Simulation summary

Calculations on the (100) surface of orthorhombic gersdorffite (NiAsS) (11.2 Å film) with MS1 yield a vacuum work function of 5.03 eV.
With r²SCAN, we obtain for a thin film exposing the (10-10) face of PrCd2 (about 9 Å thick, with Pb for the outermost Cd) a vacuum work function of 4.31 eV.
Calculations on the (100) surface of Zr3TiN4 (space group #139) (9.0 Å film) with optB88-vdW yield a vacuum work function of 2.28 eV.
With HSE, we obtain for the (110) surface of TiNb3 (space group #225) (18.4 Å film) a vacuum work function of 4.62 eV.
With HSE, we obtain for the (101) surface of Sc2HfIn3 (space group #123) (12.2 Å film) a vacuum work function of 3.65 eV.
Calculations on the (110) surface of AgSnSb (space group #216) (11.9 Å film) with LDA yield a vacuum work function of 4.57 eV.
Calculations on the (10-10) surface of CaMgPt2Al2 (space group #164) (11.4 Å film) with LDA yield a vacuum work function of 4.53 eV.
Calculations on a thin film exposing the (110) face of Zr2FeIn (about 9 Å thick (on the ordered crystal's own axes), with Al for the outermost In) with BEEF-vdW yield a vacuum work function of 4.16 eV.
With HSE12s, we obtain for the (010) surface of Sc3CoAg2 (space group #65) (20.5 Å film) a vacuum work function of 3.40 eV.
Calculations on the (100) surface of HfCrN (space group P4/nmm) (4.6 Å film) with HSE (remark: doubtful: this k-mesh is coarse for a metal) yield a vacuum work function of 3.81 eV.
With LDA, we obtain for the (100) surface of Pu2Rh2In (space group #127) (7.4 Å film) a vacuum work function of 3.37 eV.
With rev-vdW-DF2, we obtain for the (111) surface of Rh3Sn (space group Pm-3m) (4.5 Å film) a vacuum work function of 4.87 eV.
With r²SCAN, we obtain for a (10-11) film of Cr2Pd2C (about 7 Å thick (on the ordered crystal's own axes)) (remark: doubtful) a vacuum work function of 4.43 eV.
Calculations on a (101) film of Mn3N2 (about 11 Å thick, with Fe for the outermost Mn) with GGA-PBEsol (remark: doubtful) yield a vacuum work function of 4.75 eV.
With GGA-PBEsol, we obtain for the (001) surface of FeCo6Ni5 (space group #71) (10.3 Å film) a vacuum work function of 4.79 eV.
With HSE, we obtain for the (001) surface of Pt2Cu (space group #62) (8.1 Å film) a vacuum work function of 5.25 eV.
With HISS, we obtain for the (10-10) surface of Ti2Co3Ge (space group P63/mmc) (12.5 Å film) (remark: doubtful: the run may have ended in a false, metastable or unconverged electronic or spin state) a vacuum work function of 4.37 eV.
Calculations on the (110) surface of MnFeNiGa (space group F-43m) (6.0 Å film) with r²SCAN (remark: doubtful) yield a vacuum work function of 4.71 eV.
Calculations on the (110) surface of Hf3MoRu2 (space group #123) (11.4 Å film) with HSE yield a vacuum work function of 4.30 eV.
Calculations on the (110) surface of CoPt4 (space group #87) (8.6 Å film) with r²SCAN yield a vacuum work function of 5.28 eV.
Calculations on a thin film exposing the (10-10) face of Sc3IrGa2Al3 (about 12 Å thick (on the ordered crystal's own axes), with Sn for the outermost Ga) with r²SCAN yield a vacuum work function of 3.72 eV.
With WC, we obtain for the (101) surface of Ta2Al (space group #140) (9.9 Å film) a vacuum work function of 3.96 eV.
With LDA, we obtain for the (11-20) surface of Y3AsS2 (space group #164) (9.8 Å film) a vacuum work function of 3.25 eV.
Calculations on the (110) surface of AgTeI (space group #12) (11.7 Å film) with LDA (remark: doubtful) yield a vacuum work function of 5.63 eV.
With r²SCAN, we obtain for the (010) surface of HfPdSb (space group #62) (6.5 Å film) a vacuum work function of 4.21 eV.
With r²SCAN, we obtain for the (100) surface of CoPt8 (space group I4/mmm) (8.2 Å film) a vacuum work function of 5.15 eV.
With GGA-PBEsol, we obtain for the (001) surface of HfNb2Ge (space group #63) (6.1 Å film) a vacuum work function of 4.22 eV.
Calculations on the (100) surface of U2Ni2In (space group #127) (7.4 Å film) with BEEF-vdW (remark: doubtful) yield a vacuum work function of 3.37 eV.
With r²SCAN+D3(BJ), we obtain for the (100) surface of YNbSi (space group #129) (11.9 Å film) a vacuum work function of 3.69 eV.
Calculations on the (100) surface of YRh2Zn2 (space group #127) (10.8 Å film) with HSE yield a vacuum work function of 4.34 eV.
With GGA-PBEsol, we obtain for the (001) surface of Pt6Ni2Al (space group C2/m) (7.7 Å film) a vacuum work function of 5.35 eV.
Calculations on the (101) surface of NiAuIn4 (space group #123) (14.6 Å film) with r²SCAN+rVV10 yield a vacuum work function of 4.21 eV.